[ωB97M-V/C-PCM//B3LYP-D4] the aqueous oxidation of the Si-H bond of Si(SiH3)3-H (a cluster model of silicon) by H2O2 with HCl, 3 further explicit waters, etchant at 1 mol/L, its parts already together, one-step oxidation (remark: this method missed its lab check; probably too high, as this functional overestimates saddles with a long O-O bond): Gibbs free energy barrier at 25 °C (largest rise from the reactants or any preceding minimum) = 138.7 kJ/mol, log10 of the Eyring rate constant per bond (s⁻¹) at 25 °C and 1 M preassociated etchant = -11.5
[PBE0-D3(BJ)/SMD//B3LYP-D4] aqueous cleavage of the Si-O bond of SiF-O at a corner of the cage Si4O6, whose other corners bear H (a cluster model of SiO2) by HF, 3 extra explicit H2O, [etchant] = 1 M, associative pathway (remark: this method missed its lab check): Gibbs free energy barrier at 25 °C (largest rise from the reactants or any preceding minimum) = 39.6 kJ/mol, log₁₀(k_TST/s⁻¹) per bond (25 °C, [etchant] = 1 M) = 5.8